Task: estimate the r²SCAN+U result for PtNiF6 (space group No. 148) (temp. 300 K).
Answer: κ_L 11 W/(m·K), lattice thermal conductivity κ_l in the absence of isotopic disorder 11 W/(m·K), lattice thermal conductivity including grain-boundary scattering (100 nm grains) 7.6 W/(m·K), lattice heat diffusivity 4.0 mm²/s, ρc_v 2.80 MJ/(m³ K) and heat-capacity-weighted anharmonic phonon linewidth as a percentage of frequency 2.2